Calculated properties

According to r2SCAN+D4, TiO(SeO3) (C2/c) has a mean atomic volume of 13.1 Å³ per atom.